Q: What does DFT-PBEsol give for MgPbSSe (space group #12)?
A: The m_h* (harmonic average over directions) is 0.655 mₑ, the Hill shear modulus is 30.91 GPa, the Young's modulus (Voigt–Reuss–Hill average) is 79.53 GPa, the Poisson's ratio (Hill) is 0.286 and the aggregate compressional wave velocity V_P is 4.076 km s⁻¹.

Task: estimate the DFT-r2SCAN result for CdZn4Se4Te (space group R3m) (remark: doubtful: the gap is so narrow that the bands may be inverted).
Answer: m_h* (harmonic average over directions) 0.274 mₑ

Task: estimate the LMBJ result for TaZrScO6 (space group #102).
Answer: m_h* (harmonic average over directions) 2.442 mₑ

Task: estimate the r²SCAN+rVV10 result for PbB2GeO6 (space group #148).
Answer: m_h* (harmonic average over directions) 1.674 mₑ

Q: What does DFT-PBEsol give for YSc2InN4 (space group I4/mmm) (remark: doubtful: two programs disagree under PBEsol)?
A: The m_h* (harmonic average over directions) is 0.430 mₑ.

Q: What does MS-B86bl give for NaSr2AcTe2Se2 (space group P2/m)?
A: The m_h* (harmonic average over directions) is 0.597 mₑ and the energy relative to the composition-weighted average of NaSr2AcTe4 and NaSr2AcSe4 in their P2/m forms is 11.44 meV/atom.

Task: estimate the DFT-PBEsol result for BiHgRbF6 (space group #149) (remark: doubtful).
Answer: m_h* (harmonic average over directions) 5.241 mₑ

Q: What does DFT-PBEsol give for CdZnLi2Rb2Se4 (space group #21)?
A: The m_h* (harmonic average over directions) is 0.556 mₑ, the Hill shear modulus is 15.42 GPa, the Young's modulus (Voigt–Reuss–Hill average) is 38.68 GPa, the Poisson's ratio (Hill) is 0.255 and the aggregate compressional wave velocity V_P is 3.211 km s⁻¹.

Task: estimate the MS1 result for B4As3P (space group P-43m).
Answer: m_h* (harmonic average over directions) 0.271 mₑ and energy relative to the composition-weighted average of BP and BAs in their F-43m forms 11.82 meV/atom

Q: What does rVV10 give for Bi4S4ICl3 (space group P3m1) (remark: doubtful)?
A: The m_h* (harmonic average over directions) is 1.018 mₑ.

Task: estimate the DFT-PBEsol result for Pb2CdS2Se (space group P3m1).
Answer: m_h* (harmonic average over directions) 0.357 mₑ, Hill shear modulus 25.27 GPa, Young's modulus (Voigt–Reuss–Hill average) 67.03 GPa, c11 95.14 GPa and c12 48.50 GPa

Task: estimate the r²SCAN+SOC result for Al3PAsSb (space group #156).
Answer: m_h* (harmonic average over directions) 0.250 mₑ

Q: What does DFT-r2SCAN give for Rh2Bi2SeS (space group P21) (remark: doubtful)?
A: The m_h* (harmonic average over directions) is 0.337 mₑ.

Task: estimate the DFT-r2SCAN result for NiPtTi2Ge2 (space group #160).
Answer: m_h* (harmonic average over directions) 0.925 mₑ

Task: estimate the DFT-PBEsol result for Zn5Hg2MgS8 (space group #156).
Answer: m_h* (harmonic average over directions) 0.428 mₑ, Hill shear modulus 25.36 GPa, Young's modulus (Voigt–Reuss–Hill average) 67.82 GPa, c11 101.5 GPa and c12 53.19 GPa

Task: estimate the DFT (LDA) result for Ca2OTe (space group #129).
Answer: m_h* (harmonic average over directions) 0.665 mₑ, Hill shear modulus 21.85 GPa, Young's modulus (Voigt–Reuss–Hill average) 58.72 GPa, c11 94.87 GPa and c12 89.14 GPa